| formula | space group | case | functional | remark | result |
|---|---|---|---|---|---|
| m-hafnium(IV) oxide | - | (S_O–Vac_O) defect complex, charge -1, spin 1/2, on the O site with 3 Hf at a mean 2.08 Å and the O site with 3 Hf at a mean 2.08 Å, about C1 symmetry, nucleus: Hf with 6 O at 2.04 to 2.31 Å and 1 S at 2.40 Å, 4.46 Å from the atom with the most spin | hybrid DFT (HSE06) | this charge is never the stable one | Voronoi spin population of the atom 0.016 electrons; net s-electron spin within the atom's projector augmented-wave sphere 0.001 electrons; spin-up minus spin-down p occupation in the atom's PAW sphere 0.001 electrons; d-projected spin magnetization within the atom's PAW sphere 0.010 electrons |
| 4H-carborundum | - | (C_Si–C_Si) defect complex, 4H polytype, charge +1, spin 1/2, on the quasi-cubic site of Si and the quasi-cubic site of Si, about C1 symmetry, nucleus: C with 4 Si at 1.87 to 1.90 Å, 2.92 Å from the atom with the most spin | r2SCAN on HSE06 geometries | - | Voronoi spin population of the atom 0.043 electrons |
| zinc-blende gallium monophosphide | F-43m, cubic | Ti_Ga center, charge 0, spin 1/2, about D2 symmetry, nucleus: Ga with 4 P at 2.35 to 2.36 Å, 3.89 Å from the atom with the most spin, mean of 4 alike | r2SCAN on HSE06 geometries | - | Voronoi spin population of the atom 0.011 electrons |
| monoclinic ZrO2 | P21/c | vanadium (V, which isn't a vacancy) on Zr's site, charge -2, spin 3/2, about C1 symmetry, nucleus: Zr with 7 O at 2.03 to 2.28 Å, 3.14 Å from the atom with the most spin | DD-PBE0 on HSE06 geometries | - | Voronoi spin population of the atom 0.006 electrons |
| cubic diindium trioxide | - | (N_O–Sn_In) defect complex, charge +1, spin 1/2, on the In site with 6 O at a mean 2.18 Å, about C1 symmetry, nucleus: In with 5 O at 2.13 to 2.33 Å and 1 N at 2.22 Å, 2.22 Å from the atom with the most spin | r2SCAN on HSE06 geometries | - | Voronoi spin population of the atom -0.006 electrons |
| diamond-cubic germanium | - | (N_Ge–O_i) defect complex, at the measured lattice, charge 0, spin 1/2, about C1 symmetry, nucleus: Ge with 4 Ge at 2.45 Å, 4.03 Å from the atom with the most spin, the higher in isotropic coupling's size of 2 such | DD-PBE0 on HSE06 geometries | - | Voronoi spin population of the atom 0.035 electrons |
| ordered Hf0.5Zr0.5O2 | Pc, monoclinic | (Al_Hf–F_O) defect complex, polar orthorhombic phase, Hf and Zr in alternate (001) planes, charge +1, spin 1/2, on the O site with 2 Hf and 1 Zr at a mean 2.11 Å, about C1 symmetry, nucleus: Hf with 7 O at 2.01 to 2.46 Å, 2.46 Å from the atom with the most spin | r2SCAN on HSE06 geometries | a lower, rearranged state exists | Voronoi spin population of the atom -0.008 electrons |
| diamond (carbon) | - | Mn on a lattice site, charge +1, spin 1, about C3v symmetry, nucleus: Mn with 12 C at 1.77 to 2.56 Å, part of the defect and with the most spin | hybrid DFT (HSE06) | - | Voronoi spin population of the atom 2.262 electrons; net s-electron spin within the atom's projector augmented-wave sphere 0.019 electrons; spin-up minus spin-down p occupation in the atom's PAW sphere -0.033 electrons; d-projected spin magnetization within the atom's PAW sphere 2.242 electrons |
| diamond cubic elemental silicon | Fd-3m, cubic | (Pt_Si–Li_i) defect complex, charge -1, spin 1, about Cs symmetry, nucleus: Pt with 4 Si at 2.32 to 2.35 Å and 1 Li at 2.45 Å, part of the defect and with the most spin | PBEsol on HSE06 geometries | the ground state is unsure; sensitive to the k-mesh | Voronoi spin population of the atom 0.284 electrons |
| hafnon (hafnium(IV) silicate) | - | (F_O–Vac_Hf) defect complex, charge 0, spin 1/2, about C1 symmetry, nucleus: Hf with 8 O at 1.97 to 2.39 Å, 2.39 Å from the atom with the most spin | DD-PBE0 on HSE06 geometries | this charge is never the stable one | Voronoi spin population of the atom -0.007 electrons |
| alpha-quartz silicon(IV) oxide | - | (S_O–Vac_Si) defect complex, charge +1, spin 1/2, about C1 symmetry, nucleus: Si with 4 O at 1.58 to 1.82 Å, part of the defect, 5.61 Å from the atom with the most spin | DD-PBE0 on HSE06 geometries | this charge is never the stable one | Voronoi spin population of the atom 0.000 electrons |
| zinc-blende Si0.5Ge0.5 | - | Ag_Si center, an ordered alloy, charge +1, spin 1, about Cs symmetry, nucleus: Ge with 3 Si at 2.38 to 2.39 Å and 1 Ag at 2.52 Å, with the most spin | DD-PBE0 on HSE06 geometries | - | Voronoi spin population of the atom 0.248 electrons |